Calculated properties

ordered ZnSe₀.₅S₀.₅ [P4̄m2], interstitial hydrogen, in the growth environment that most promotes this defect
functional: r2SCAN with HSE06 band edges
E_f(q = +1, E_F = E_VBM): 0.50 eV
E_f(q = -1, E_F = E_VBM): 4.10 eV